aqueous-phase scission of the silicon–oxygen bond in Si(OH)₃-OSi(OH)₃ (a molecular model for SiO₂) by HF, 3 extra explicit H2O, [etchant] = 1 M, associative pathway
functional: DLPNO-CCSD(T)/CBS//B3LYP-D4 plus ωB97M-V/SMD solvation
remark: this method missed its lab check
ΔG_RC relative to isolated reactants (T = 25 °C): 16.2 kJ mol⁻¹

aqueous-phase conversion of [Ta(C₂O₄)(OH)₄]⁻ to [TaO(C₂O₄)(OH)₃]²⁻ with release of H⁺, ligand, in any protonation state: oxalate
functional: DLPNO-CCSD(T)/CBS//B3LYP-D4 plus ωB97M-V/SMD solvation with no outer waters and a literature proton hydration energy
remark: the same calculation in ωB97M-V/SMD missed its lab check; the method's mean absolute error on like measurements is 4.4 log units
negative base-10 logarithm of the acid dissociation constant at 25 °C: 5.2

purple plague in Fm3̄m, #225, lanthanum-on-gold substitution, chemical potentials bounded by the elemental phases or spontaneous vacancy formation, competing compounds not considered
functional: PBEsol on r2SCAN geometries
remark: not checked against measurements
solution energy of La under Au-rich conditions, relative to bulk La: 3.56 eV
solution energy of La under Al-rich conditions, relative to bulk La: 2.20 eV

amorphous In-Ga oxide (In:Ga = 1:5), O atom (neighbours Ga at 1.83 Å (which has 4 O), Ga at 1.86 Å (4 O), In at 2.15 Å (6 O)), defect-free, quenched sample 6, 1 eV broadening, energy scale calibrated to ZnO's measured peak
functional: r2SCAN with a full core hole
remark: such values missed their lab check; a learned potential made the glass
O K-edge absorption threshold (taken at a cross-section of 0.25 Mb): 532.79 eV
absorption-weighted mean photon energy ⟨E⟩ at the O K edge from 528 to 548 eV: 538.78 eV
1st peak energy in O K-XANES (of 3 peaks): 534.7 eV
energy position of oxygen K-edge XANES peak 2 of 3: 537.1 eV
energy of the 3rd of 3 peaks in the O K-edge XAS spectrum: 540.7 eV

SiO₂ (amorphous) with 2.1 × 10¹⁴ OSiMe3/cm² and 2.1 × 10¹⁴ OH/cm², etch step (*O)3Si(OSi(CH3)3) + HF(g) + HF(g) → (*O)3SiF + HF(g) + Si(CH3)3(OH)(g) (HF replacing OSi(CH3)3, with a second HF as the proton's relay), scission of the 1.59 Å bond at the Si with starting Si-O bonds of 1.59, 1.61, 1.65 and 1.65 Å, in-plane cell area 1.45 nm²
functional: r2SCAN+rVV10
remark: one patch of a glass that a learned potential made; one site of one small amorphous model
Si-F distance at the transition state (a bond that the reaction forms): 2.07 Å
F-H distance at the transition state (a bond that the reaction forms): 1.15 Å
O-H distance at the transition state (a bond that the reaction forms): 1.09 Å
transition-state F-H bond length, shorter of the two bonds broken: 1.13 angstrom
F-H bond length at the saddle point, longer of two broken bonds: 1.29 angstrom
scissile Si–O bond length in the transition structure: 1.73 angstrom

Rh(acac)3* ⟶ Rh(acac)2* + acac* over Rh(111) at an acac precoverage of 0.6 nm⁻², 1.57 nm² cell, acac: acetylacetonate
functional: harmonic transition-state theory on rev-vdW-DF2
remark: this method missed its lab check on clean surfaces' barriers; an earlier saddle may be higher; may be too fast, as any rise to the separated fragments isn't counted
log10 of the forward rate constant in s⁻¹ at 200 °C: -2.3
log10 of the forward rate constant in s⁻¹ at 300 °C: 0.5
log10 of the forward rate constant in s⁻¹ at 400 °C: 2.5

baddeleyite (zirconia), pair made of a gallium-on-zirconium substitution and a carbon-on-oxygen substitution, charge +1, on the O site with 3 Zr at 2.05 to 2.16 Å, atom: C with 2 O at 1.43 to 1.44 Å, 1 Ga at 1.89 Å and 1 Zr at 2.40 Å, part of the defect
functional: r²SCAN
net Bader charge on C in the ground state: 0.24 e

clean (0001) surface of β-Si₃N₄, Cl atom (bonded to Ta, and to Si of the surface; Cl-Ta 2.45 Å, Cl-surface Si 2.24 Å; one of 2 alike) of intact adsorbed TaCl5, surface coverage 0.67 nm⁻²
functional: r2SCAN on r2SCAN+rVV10 geometries
remark: the surface is metastable, as it has a lower form; partly dissociated, with a bond stretched by over 18%
net Bader charge of the chlorine atom in the ground state: -0.64 e
final-state Bader charge of Cl, including the core-hole charge: -0.01 e
increase in the adsorbate's Bader electron population with the core hole (an overestimate of the charge transfer): 0.29
initial-state Cl 2p3/2 CLS range over like atoms (max − min): 0.20 eV

regular arsenic-arsenic bond near the interface of Al₂O₃ with the arsenic-terminated (001) face of GaAs, 1.0 Å into the GaAs from interface 1, the upper As-terminated (001) face of GaAs against Al2O3, total charge 0, reaction: As-As + NH3 → As-NH2 + H-As
functional: RPBE
remark: one path at one site in one model; the products have a lower arrangement; not checked against measurements
backward barrier: 0.04 eV
energy change of the reaction (products minus reactants): 1.70 eV

B-O cleavage by aqueous HF₂⁻ etchant in a B(OH)₂-OSi(OH)₃ cluster model of BSG (borosilicate glass), 2 extra explicit H2O, [etchant] = 1 M, associative pathway
functional: r2SCAN-D4/SMD//B3LYP-D4
remark: this method missed its lab check
maximum Gibbs energy rise from the reactants or any minimum to a later transition state at 25 °C: 37.2 kJ mol⁻¹
log10 of the Eyring rate constant per bond (s⁻¹) at 25 °C and 1 M etchant: 6.3

GaAl₃P₄ in P4̄3m, #215, iron-on-gallium substitution, ordered phase of the alloy
functional: HSE
remark: this method missed its lab check
highest stable defect charge state: 0.00 e
minimum stable charge state: -1 e

a single Sb adatom on bare α-Al2O3(0001)
functional: HSE06//r2SCAN+rVV10
remark: the same calculation in r2SCAN+rVV10 missed its lab check on barriers
activation energy for adatom hopping along the easiest direction: 0.571 eV

the aqueous cleavage of the Si-N bond of Si(NHSiH3)2(OH)-NHSiH3 (a cluster model of silicon nitride) by H3PO4 with H3O⁺, 3 further explicit waters, etchant at 1 mol/L, its parts already together, associative path
functional: PBE0-D3(BJ)/SMD//B3LYP-D4
remark: this method missed its lab check; ωB97M-V's Si-N barriers are far below those from measured etch rates
maximum Gibbs energy rise from the reactants or any minimum to a later transition state at 25 °C: 45.2 kJ mol⁻¹
log10 of the Eyring rate constant per bond (s⁻¹) at 25 °C and 1 M preassociated etchant: 4.9

gaseous Cr(C2H4)(CO)5, name: pentacarbonyl(ethylene)chromium
functional: ωB97M-V//ωB97X-D3(BJ)
E(cation//cation) − E(cation//neutral): -0.39 eV

5-layer stack of InSe in AbbA BccB AbbA CaaC AbbA stacking, stacking listed bottom to top, anions in uppercase
functional: optB86b-vdW
remark: not checked against measurements
average electrostatic potential at the atoms of layer 2 relative to those of layer 1 (layers numbered from the bottom): 9.2 mV
average electrostatic potential at the atoms of layer 3 relative to those of layer 2 (layers numbered from the bottom): 11.9 mV
average electrostatic potential at the atoms of layer 4 relative to those of layer 3 (layers numbered from the bottom): 7.8 mV
average electrostatic potential at the atoms of layer 5 relative to those of layer 4 (layers numbered from the bottom): -31.0 mV

titanium trialuminide in I4/mmm, #139, He at a vacancy trap on the Ti sublattice, He adjacent to 12 Al
functional: r²SCAN
remark: not checked against measurements
interstitial He–vacancy binding energy without zero-point correction (positive = attractive): 2.52 eV
E_b of interstitial He to the vacancy (with ZPE, E_b > 0 for attraction): 2.55 eV

substitutional W on the Si site near the Si₃N₄ surface covered with SiO₂, d = 1.2 Å from interface 2 into a-SiO₂, first shell 1 N / 3 O
functional: r²SCAN
remark: one site in one model; the same calculation in HSE06 missed its lab check
thermodynamic transition level ε(+1/0) relative to the valence band maximum of amorphous Si₃N₄: 1.25 eV

gaseous ZrCl3(OMe), name: trichloro(methoxo)zirconium
functional: binary-encounter-Bethe (BEB) theory on G0W0 levels//ωB97X-D3(BJ)
remark: not checked against measurements
maximum total electron-impact ionization cross section: 18.9 Å²
E(σ_max) for electron-impact ionization: 74 eV

gas-phase ligand exchange TiHCpCl2 + AlH3 → TiH2CpCl + AlH2Cl
functional: ωB97X-D3(BJ)
entropy change of the reaction at 298 K and 1 bar: 20.6 J/(mol K)
ΔZPVE from reactants to products: 0.1 kJ mol⁻¹

amorphous ternary oxide containing gallium and zinc in a mole ratio of 5 to 1, O atom (bonded to 1 Ga and 2 Zn; 3.96 Å from the defect) at interstitial H (charge -1; as H on metal; nearest metals Ga at 1.5 Å, Ga at 2.4 Å, Ga at 2.6 Å, Ga at 3.0 Å and Ga at 3.1 Å)
functional: HSE06 on r2SCAN geometries
remark: such values missed their lab check; a learned potential made the glass; usually not the lowest form at this charge
¹⁷O quadrupolar coupling constant C_Q: 4.93 MHz

silicon dangling bond with two Si neighbors and one O neighbor, near the interface between Si(001) and HfSiO₄, 0.7 Å into the Si from interface 1, the upper (001) face of Si against HfSiO4, total charge 0, reaction: Si• + H2O → Si-OH + H
functional: HISS
remark: one path at one site in one model; the released atom ends up bonded, not free; more than one step, with one saddle converged; not checked against measurements
relative energy of the transition state (zero: separated neutral dangling bond and H₂O gas molecule): 0.57 eV

amorphous Na2Si2O5, reaction Na-O + HF → Na-F + H-O of one molecule with one Na-O bond, at one 2.24 Å bond picked as typical, with the attacked Na bonded to 5 O, and the leaving O to 1 Si and 4 Na at angles of 96°, 99°, 101° and 170° to the bond, before the molecule comes
functional: r2SCAN+rVV10
remark: a learned potential made the glass
q_Bader(attacked Na): 0.88 e
net Bader charge on the departing O: -1.62 e

non-crystalline Sc₂O₃, one He atom, at one cell's bottleneck, in a ring of 5 Sc and 5 O atoms, centred 1.62 Å from the nearest atom of the undisturbed glass, closest contact He to O 2.03 Å
functional: PBE0-D3(BJ) on r2SCAN+rVV10 geometries
remark: not checked against measurements; a learned potential made the glass; bonds of the glass change
activation energy for permeation, from the gas phase to the top of the easiest path through the glass: 1.64 eV
diffusion barrier (highest point on the lowest-barrier path through the glass, relative to the lowest-energy site): 1.10 eV

amorphous phase of In-Ga-Zn-O with 2:1:3 cation stoichiometry, In atom (bonded to 6 O; 3.75 Å from the defect) at an O vacancy holding one H (charge -1; as H on metal; the missing O was bonded to 2 In and 2 Zn; nearest metals In at 2.2 Å, In at 2.3 Å, Zn at 2.4 Å, Ga at 2.9 Å and Zn at 3.0 Å)
functional: r²SCAN
remark: not checked against measurements; a learned potential made the glass; it may ionize in a larger cell; metals trap two of the electrons, and in HSE06 such forms are almost never as stable as charge +1; without the cell's charged background, about 0.2 eV higher per unit of positive charge; with the core hole its sign may differ
In 1s BE shift (initial state only) vs. mean In BE of the defect-free film: 0.34 eV
initial-state indium 1s core-electron binding energy minus that of the same atom without the defect: 0.03 eV

aqueous cleavage of the Si-O bond of Si(C(CH3)3)(CH3)2-OSiH3 (a cluster model of a silylated oxide or low-k film) by water, +3 explicit H2O, pure H2O, direct, no adduct
functional: PBE0-D3(BJ)/SMD//B3LYP-D4
remark: this method missed its lab check; the change with temperature is unreliable
decadic logarithm of the Eyring–Polanyi rate per bond in s⁻¹ at 80 °C in neat water: -12.1
decadic logarithm of the Eyring–Polanyi rate per bond in s⁻¹ at 160 °C in neat water: -9.1

rutile germanium dioxide in P4₂/mnm, #136, pair made of a germanium-site vacancy and a silicon-on-germanium substitution, charge -3, spin 1/2, about C1 symmetry, nucleus: Ge with 6 O at 1.85 to 1.96 Å, 3.66 Å from the atom with the most spin
functional: HSE
remark: the isotropic part lacks core polarization
a_iso(⁷³Ge): 1.32 MHz
⁷³Ge axial hyperfine parameter b (defined by A∥ = a + 2b): -0.04 MHz

wet-etch step in which aqueous HF₂⁻ breaks the Ge-O bond of the SiGe oxide model Ge(OH)₃-OSiH₃, 6 extra explicit H2O, [etchant] = 1 M, associative pathway
functional: r2SCAN-D4/SMD//B3LYP-D4
remark: this method missed its lab check
maximum Gibbs energy rise from the reactants or any minimum to a later transition state at 25 °C: 33.9 kJ mol⁻¹
log10 of the Eyring rate constant per bond (s⁻¹) at 25 °C and 1 M etchant: 6.9

shorted metal-ferroelectric-metal structure of Pca2_1 HfO₂(111) with Ru(0001) as top and bottom electrodes, 6 cation planes thick, hcp Ru strained to fit the film, abrupt single-domain model, polarization counted from cubic fluorite, with 1/2 O added and 1/2 H added for each outermost cation at its top interface, polarized toward the top interface
functional: r2SCAN+rVV10
remark: not checked against measurements
out-of-plane polarization ratio P_mid-film/P_bulk: 110 %

HfO2 in Pca21, Al on Hf's site next to N on O's site, charge +1, spin 1/2, on the O site with 3 Hf at a mean 2.10 Å, about C1 symmetry, nucleus: Hf with 7 O at 2.05 to 2.27 Å, 3.06 Å from the atom with the most spin
functional: PBEsol on HSE06 geometries
remark: the electron may be partly the host's own
N↑ − N↓ in the atom's Voronoi cell: 0.011 electrons

the gas-phase ligand exchange SiH2Cl2 + SiH4 → SiH3Cl + SiH3Cl
functional: transition-state theory with Eckart tunneling on r2SCAN-D4//ωB97X-D3(BJ)
remark: not checked against measurements
log10(k_∞/cm³ molecule⁻¹ s⁻¹) at 100 °C: -36.3
log10(k_∞/cm³ molecule⁻¹ s⁻¹) at 200 °C: -31.3
log10(k_∞/cm³ molecule⁻¹ s⁻¹) at 300 °C: -28.0
log10(k_∞/cm³ molecule⁻¹ s⁻¹) at 400 °C: -25.6

diamond cubic Si in Fd-3m, Sn on Si's site next to interstitial Cu, charge 0, spin 1/2, about C2v symmetry, nucleus: Cu with 9 Si at 2.44 to 2.79 Å and 1 Sn at 2.77 Å, part of the defect and with the most spin
functional: HSE
remark: transition-metal guests' couplings missed their lab check; probably depends on the cell's size
⁶³Cu isotropic hyperfine constant: 1356 MHz
⁶³Cu anisotropic hyperfine constant b (A∥ = a + 2b): 0.24 MHz

unmodified TiN (100) surface, ordered monolayer of C6H6O (R-OH → RO* + ½ H2, R = phenyl)
functional: optB88-vdW on rev-vdW-DF2 geometries
remark: not checked against measurements; a small difference, which magnifies errors
reaction energy per additional molecule as coverage goes from 3.74 to 4.48 nm⁻² (negative if favourable): -1.7 eV